Computed values

| crystal | theory | remark | activation barrier relative to the adsorbed reactant [eV] | TS energy vs. gas-phase reactant [eV] |
|---|---|---|---|---|
| loss of one H atom from adsorbed CH2CCH2 to the Ru(0001) surface, leaving CH2CCH* and H* | optB88-vdW//rev-vdW-DF2 | the same calculation in rev-vdW-DF2 missed its lab check | 0.46 | -1.96 |